DFT results

Calculations on a sheet of WMo2S5Te in Cm (1 layer) with HSE12s (remark: doubtful) yield an electron affinity of 3.64 eV. With DFT (LDA), we obtain for a (1 1 0) slab of Cd$_{2}$OSe in I$\bar{4}$2d, no. 122 (film thickness 7.9 Å) an electron affinity of 4.98 eV. Calculations on a sheet of Ga$_{2}$TeS with GAM yield an electron affinity of 3.95 eV. With MS2, we obtain for a sheet of LiH2N an electron affinity of 1.22 eV.